{"formula": "A15 trichromium silicide", "case": "point defect Fe_Si, 1 out of 8", "xc": "PBEsol+DMFT", "largest long-lived d-shell local moment in the paramagnetic state [μB]": 1.039, "largest instantaneous d-shell moment m_inst [μB]": 2.033}
{"formula": "CaFe₄Sb₁₂", "sg": "Im3̄", "xc": "PBEsol+DMFT", "largest long-lived d-shell local moment in the paramagnetic state [μB]": 0.547, "largest instantaneous d-shell moment m_inst [μB]": 1.696}
{"formula": "PPt₅Ti", "sg": "P4/mmm", "case": "point defect Te_P, 1 out of 4", "xc": "PBEsol+DMFT", "largest long-lived d-shell local moment in the paramagnetic state [μB]": 0.241, "largest instantaneous d-shell moment m_inst [μB]": 1.570}
{"formula": "wolframite-type indium vanadate", "case": "point defect Te_In, 1 out of 4", "xc": "PBEsol+DMFT", "largest long-lived d-shell local moment in the paramagnetic state [μB]": 0.944, "largest instantaneous d-shell moment m_inst [μB]": 1.588}
{"formula": "AlLiMoOs", "sg": "F4̄3m", "case": "point defect In_Al, 1 out of 8", "xc": "PBEsol+DMFT", "largest long-lived d-shell local moment in the paramagnetic state [μB]": 0.072, "largest instantaneous d-shell moment m_inst [μB]": 1.750}
{"formula": "B2 MnNi", "sg": "Pm3̄m", "case": "point defect Cd_Mn, 1 out of 16", "xc": "PBEsol+DMFT", "largest long-lived d-shell local moment in the paramagnetic state [μB]": 3.657, "largest instantaneous d-shell moment m_inst [μB]": 3.786}
{"formula": "MnAgAl2", "sg": "P4/mmm", "case": "Fe substituting for Mn, 1 in 8", "xc": "PBEsol+DMFT", "largest long-lived d-shell local moment in the paramagnetic state [μB]": 2.504, "largest instantaneous d-shell moment m_inst [μB]": 2.915}
{"formula": "Mn₂S₄Ti(010) surface", "sg": "Cm", "case": "4.8 Å thick", "xc": "PBEsol+DMFT", "largest long-lived d-shell local moment in the paramagnetic state [μB]": 3.177, "largest instantaneous d-shell moment m_inst [μB]": 3.420}
{"formula": "FeNi(101) surface", "sg": "I4₁/amd", "case": "12.5 Å thick", "xc": "PBEsol+DMFT", "largest long-lived d-shell local moment in the paramagnetic state [μB]": 2.680, "largest instantaneous d-shell moment m_inst [μB]": 2.847}
{"formula": "ScNi2Al", "sg": "Fm-3m", "xc": "PBEsol+DMFT", "largest long-lived d-shell local moment in the paramagnetic state [μB]": 0.084, "largest instantaneous d-shell moment m_inst [μB]": 1.000, "mass enhancement m*/m": 1.240}
{"formula": "TaFe4Rh", "sg": "F-43m", "case": "Ru substituting for Fe, 1 in 16", "xc": "PBEsol+DMFT", "largest long-lived d-shell local moment in the paramagnetic state [μB]": 1.196, "largest instantaneous d-shell moment m_inst [μB]": 2.081}
{"formula": "Zr5CoSb3", "sg": "P63/mcm", "xc": "PBEsol+DMFT", "largest long-lived d-shell local moment in the paramagnetic state [μB]": 0.298, "largest instantaneous d-shell moment m_inst [μB]": 1.483}
{"formula": "BaSrCaRuO6", "sg": "F-43m", "xc": "PBEsol+DMFT", "remark": "not the ground state", "largest long-lived d-shell local moment in the paramagnetic state [μB]": 1.387, "largest instantaneous d-shell moment m_inst [μB]": 2.082, "mass enhancement m*/m": 2.207}
{"formula": "C₂Cr₂Hf₃N₃", "sg": "R3m", "xc": "PBEsol+DMFT", "largest long-lived d-shell local moment in the paramagnetic state [μB]": 1.664, "largest instantaneous d-shell moment m_inst [μB]": 2.409}
{"formula": "AlMoO₈Sr₄", "sg": "Cmmm", "xc": "PBEsol+DMFT", "largest long-lived d-shell local moment in the paramagnetic state [μB]": 0.838, "largest instantaneous d-shell moment m_inst [μB]": 1.634}
{"formula": "L10 NiPt", "sg": "P4/mmm", "xc": "PBEsol+DMFT", "largest long-lived d-shell local moment in the paramagnetic state [μB]": 0.309, "largest instantaneous d-shell moment m_inst [μB]": 1.061}
{"formula": "inverse trirutile O₆V₂W(001) surface", "case": "4.3 Å thick", "xc": "PBEsol+DMFT", "largest long-lived d-shell local moment in the paramagnetic state [μB]": 1.873, "largest instantaneous d-shell moment m_inst [μB]": 2.142}
{"formula": "RhSnTa₄", "sg": "I422", "xc": "PBEsol+DMFT", "largest long-lived d-shell local moment in the paramagnetic state [μB]": 0.053, "largest instantaneous d-shell moment m_inst [μB]": 1.256, "mass enhancement m*/m": 1.011}
{"formula": "Fe₃PdPt₂", "sg": "P2/m", "xc": "PBEsol+DMFT", "largest long-lived d-shell local moment in the paramagnetic state [μB]": 2.649, "largest instantaneous d-shell moment m_inst [μB]": 2.850}
{"formula": "Ca2MgRuO6", "sg": "C2/m", "case": "neutral Mg-on-Ru antisite, 40-atom cell", "xc": "PBEsol+DMFT", "largest long-lived d-shell local moment in the paramagnetic state [μB]": 0.550, "largest instantaneous d-shell moment m_inst [μB]": 1.744}
{"formula": "NiSc₃Zn₂", "sg": "P4/mmm", "xc": "PBEsol+DMFT", "largest long-lived d-shell local moment in the paramagnetic state [μB]": 0.057, "largest instantaneous d-shell moment m_inst [μB]": 1.015, "mass enhancement m*/m": 1.048}
{"formula": "Co₂GdSi₂", "sg": "I4/mmm", "case": "neutral point defect Co_Si, 40-atom host supercell", "xc": "PBEsol+DMFT", "largest long-lived d-shell local moment in the paramagnetic state [μB]": 0.342, "largest instantaneous d-shell moment m_inst [μB]": 1.498}
{"formula": "AuCo₃N", "sg": "Pm3̄m", "xc": "PBEsol+DMFT", "largest long-lived d-shell local moment in the paramagnetic state [μB]": 0.907, "largest instantaneous d-shell moment m_inst [μB]": 1.620}
{"formula": "As₈Au₃Ni", "sg": "R3̄", "xc": "PBEsol+DMFT", "largest long-lived d-shell local moment in the paramagnetic state [μB]": 0.087, "largest instantaneous d-shell moment m_inst [μB]": 1.036}